## silicon, (111)-oriented surface, film thickness: 12.6 Å, termination: H
DFT (PBEsol) results
ionization potential: 4.73 eV

## HfZrS4 (space group C2/m), sheet, 1 layer
PBE+D3(BJ) results
ionization potential: 6.37 eV